Computed values

compound & symmetry & method & enthalpy of formation [eV per atom] \\
\hline
Sn5SSe2Te2 & Imm2, no. 44 & PET-MAD-S 1.6 (machine-learned potential) & -0.3 \\